{"formula": "Sr2TiNbO6", "sg": "P4/mmm, no. 123", "case": "+1.6% uniaxial strain along [110]", "xc": "DFT (r2SCAN)", "mean lateral strain ε_lat [%]": -0.431}
{"formula": "B2 CoAl", "sg": "Pm-3m", "xc": "DFT (PBE)", "remark": "without LO-TO splitting", "maximum zone-center phonon frequency (no LO-TO splitting) [cm^-1]": 327}
{"formula": "GaS (gallium(II) sulfide)", "sg": "P-6m2, no. 187", "case": "+1.5% biaxial strain in the (0001) plane", "xc": "PBE+D3(BJ)", "out-of-plane strain ε⊥ for the (0001) orientation [%]": -0.963}
{"formula": "CaMnO3 (calcium manganite)", "sg": "Pm-3m, no. 221", "case": "at 2.5 GPa", "xc": "DFT (PBEsol)", "G_VRH [GPa]": 110.9, "Young's modulus E in the Hill approximation [GPa]": 282.9, "maximum local spin moment [μB]": 2.431, "ν_VRH": 0.275, "longitudinal wave velocity of the polycrystalline aggregate [km/s]": 8.707, "transverse acoustic velocity vT in polycrystalline form [km/s]": 4.850, "experimental value": "CaMnO3 (orthorhombic perovskite, Pnma) at ambient pressure: ordered moment = 2.75 μB (for Mn)"}
{"formula": "Mn2Ni4CdGa", "sg": "R-3m", "xc": "MACE-MPA-0 (machine-learned potential)", "remark": "without LO-TO splitting", "maximum zone-center phonon frequency (no LO-TO splitting) [cm^-1]": 226}
{"formula": "MgZnCl4", "case": "isolated sheet", "xc": "HSE06@PBE", "calculated Eg [eV]": 5.98}
{"formula": "MnFe2Ni3", "sg": "P4/mmm, no. 123", "case": "-0.5% biaxial strain in the (001) plane", "xc": "MACE-MPA-0 (machine-learned potential)", "strain energy per atom [meV atom⁻¹]": 0.315, "average in-plane stress (tensile positive) [GPa]": -0.889}
{"formula": "GaAlSb2", "sg": "P-4m2", "case": "+3% uniaxial strain along [110]", "xc": "DFT (PBE)", "remark": "without LO-TO splitting", "maximum zone-center phonon frequency (no LO-TO splitting) [cm^-1]": 309}